Within r²SCAN, BiAu (Fddd) is found to have an a-axis lattice constant of 7.359 Å, a lattice parameter b of 9.162 Å, a cell parameter along the c axis of 11.77 Å, a density ρ of 13.59 g/cc, an average nearest-neighbor distance ⟨d<sub>NN</sub>⟩ of 2.933 Å and a min. internuclear distance of 2.912 Å.
Within GGA-PBEsol, Al substituting for Hg in CuHgF5 (P-1) (1 in 4) is found to have an a-axis lattice constant of 3.677 Å, a lattice parameter b of 5.211 Å, a cell parameter along the c axis of 5.308 Å, an average distance from the dopant site to its 6 nearest neighbors of 1.835 Å and a ΔV/V (per-atom volumes) of -6.075 %.
Within r²SCAN, Sn<sub>Zr</sub> in reidite (ZrSiO<sub>4</sub>) (1 in 8) is found to have an a-axis lattice constant of 4.729 Å, a cell parameter along the c axis of 10.56 Å, an average distance from the dopant site to its 8 nearest neighbors of 2.202 Å and a ΔV/V (per-atom volumes) of -0.146 %.
Ga<sub>2</sub>In<sub>2</sub>P<sub>3</sub>As (P3m1) was studied in HSE, where its a-axis lattice constant equals 4.040 Å, its cell parameter along the c axis equals 13.38 Å, its density ρ equals 4.712 g/cc, its average nearest-neighbor distance ⟨d<sub>NN</sub>⟩ equals 2.460 Å and its min. internuclear distance equals 2.386 Å.